DFT results

PBEsol on r²SCAN+rVV10 geometries run on a free-standing (001) film of 8 cation layers cut from tetragonal (P42/nmc) ZrO2, indexed on a 3.6 × 3.6 × 5.2 Å cell, with 2 H2O taken up on each face per 26 Å² cell (remark: not checked against measurements; it may have no barrier to the lower form; only metastable) finished: ΔE vs. bulk m-phase (P21/c) and free H2O at 0 K = 97.9 meV per cation